AlSb (space group F-43m) doped with 2.7×10²⁰ cm⁻³ Ge occupying 1.56% of the Sb sublattice, neutral dopant repeated periodically, cell clamped at the dopant-free r2SCAN+rVV10 lattice, SO coupling ignored by r2SCAN (remark: not checked against measurements) => dopant scattering potential for holes (rms matrix element times cell volume, between states 0.44 Å⁻¹ apart and 0.16 eV from the band edge) 40 eV Å³
bond-breaking step that turns adsorbed CH3F into adsorbed CH3 plus fluorine adatom on Si/Ti-terminated Ti5Si3(0001) by harmonic transition-state theory on rev-vdW-DF2 (remark: this method missed its lab check on barriers; the program warned about an electronic state) => log10 of the forward rate constant in s⁻¹ (200 °C) 9.1, log10 of the forward rate constant in s⁻¹ (300 °C) 9.8, log10 of the forward rate constant in s⁻¹ (400 °C) 10.4, log10 of the backward rate constant in s⁻¹ (300 °C, per site at unit coverages) -23.3, log10 of the reaction probability per collision from the gas (300 °C) -0.7
ruthenium monoaluminide (RuAl) in Pm-3m, Ti_Al-H_i pair, CsCl-type structure, 108-site supercell, separation 3.47 Å, 1 shared host neighbour, H with 2 Ru and 2 Al neighbours by r2SCAN => shortest H-Ru distance 1.67 Å
Ag at the Σ7 (321)[-111] symmetric tilt grain boundary in fcc Rh, one solute atom per 0.81 nm² by r2SCAN (remark: only its sign was checked against measurements; the host has moments that may be an artifact) => Rice-Wang change in the work of separation per solute atom (negative if embrittling) (solute left where the cleavage finds it) -0.79 eV, change in the work of separation per area (solute left where the cleavage finds it) -0.16 J/m²
sapphire (aluminum(III) oxide), gold substituting for aluminum (Au_Al), charge +1, spin 1/2, about C1 symmetry, nucleus: Au with 6 O at 1.97 to 2.16 Å, part of the defect and with the most spin by r²SCAN on HSE06 geometries => net spin on the atom (in its Voronoi cell) 0.404 electrons
short-circuited metal-insulator-metal stack (metal: Pt(111), insulator: wurtzite Al0.67Sc0.33N(0001)), 8 cation planes thick, ordered alloy with zigzag chains of the rarer cation, fcc Pt strained to fit the film, abrupt single-domain model, polarized from bottom to top, with one N vacancy in the layer of cation plane 4 from the bottom, one per 55 Å², neutral cell, planes counted from the interface that the polarization points away from by r²SCAN+rVV10 (remark: not checked against measurements) => mean cation Bader charge in cation plane 1 2.23 e, mean cation Bader charge in cation plane 2 2.23 e, mean cation Bader charge in cation plane 3 2.22 e, mean cation Bader charge in cation plane 4 1.99 e, mean cation Bader charge in cation plane 5 2.22 e, mean cation Bader charge in cation plane 6 2.22 e
gaseous W(CH3)3Br2 by ωB97M-V//ωB97X-D3(BJ) => ground-state spin multiplicity 2
Si3Ge:V (P-4m2, [V] = 7.5×10²⁰ cm⁻³, 2.08% of Si sites), chemically ordered alloy, neutral supercell dopants, site coordinated by 2 Si + 2 Ge, host r2SCAN lattice constants, mm2 site symmetry, SOC neglected by r2SCAN (remark: not checked against measurements; another form is close in energy, and other methods may prefer it; one dopant per cell can't show mixed charge states) => number of free carriers per dopant in the host's bands 0.00
cobalt monoaluminide (CoAl) in Pm-3m, bromine interstitial (Br_i), energetically preferred site, Br with 4 Co and 2 Al neighbors by r2SCAN (remark: run without spin, though r2SCAN would give the crystal moments; rough, from a coarse k-mesh) => relaxation volume 32.1 Å³
substitutional CF on the S site in a freestanding 2H-WS2 monolayer by rev-vdW-DF2 (remark: depends on the cell's size; such values missed their lab check) => transition level above valence band (+1/0) -0.27 eV, transition level below conduction band (+1/0) 2.13 eV, transition level relative to the vacuum level (+1/0) -6.20 eV
an O vacancy holding one H in amorphous In-Al oxide (In:Al = 2:1) by DD-PBE0 (remark: a learned potential made the glass; not checked against measurements; in r2SCAN it would probably ionise first at some sites) => standard deviation over sites of the lowest single-hop barrier (charge +1, H moves among the metals) 0.39 eV
the aqueous cleavage of the Si-Si bond of Si(SiH3)2F-SiH3 (a cluster model of silicon) by water (helped by H3PO4), 3 further explicit waters, etchant at 1 mol/L, an alternative to the lowest path found, associative path by PBE0-D3(BJ)/SMD//B3LYP-D4 (remark: this method missed its lab check) => Gibbs energy barrier at 25 °C (largest rise from the reactants or any minimum reached first) 118.9 kJ/mol
ordered Hf0.5Zr0.5O2 in Pc, gold substituting for hafnium (Au_Hf), polar orthorhombic phase, Hf and Zr in alternate (001) planes, charge 0, spin 1/2, about C1 symmetry, nucleus: Au with 5 O at 2.00 to 2.20 Å, part of the defect, 2.2 Å from the atom with the most spin by r²SCAN on HSE06 geometries => net spin on the atom (in its Voronoi cell) 0.343 electrons
wurtzite gallium mononitride in P6_3mc, calcium-aluminum pair (Ca_Ga–Al_Ga), charge +1, spin 1, about C1 symmetry, nucleus: Ga with 4 N at 1.91 to 1.98 Å, 4.07 Å from the atom with the most spin by HSE06 (remark: the isotropic part lacks core polarization) => principal ⁶⁹Ga hyperfine value (smallest in size) -41.0 MHz, principal ⁶⁹Ga hyperfine value (middle in size) -43.0 MHz, principal ⁶⁹Ga hyperfine value (largest in size) -44.6 MHz
rock-salt magnesium monoxide, scandium-fluorine pair (Sc_Mg–F_O), charge 0, spin 1, about Cs symmetry, nucleus: Sc with 5 O at 2.19 to 2.26 Å and 1 F at 2.34 Å, part of the defect and with the most spin by DD-PBE0 on HSE06 geometries (remark: transition-metal guests' couplings missed their lab check; the ground state is unsure; the orbital term is left out, and may be large) => isotropic ⁴⁵Sc hyperfine coupling a 77.8 MHz, axial ⁴⁵Sc hyperfine coupling b (A∥ = a + 2b) -19.6 MHz
an N vacancy near the interface of HfO2 on GaN(0001), 1.5 Å into the GaN from interface 1, the Ga face, (0001), of GaN against HfO2 by r2SCAN (remark: one site in one model; shallow levels aren't counted; the defect moves or rebonds away from this site; includes a wider rearrangement of the stack) => stable charge with the Fermi level at the VBM of GaN 3 e, stable charge with the Fermi level at the CBM of GaN 1 e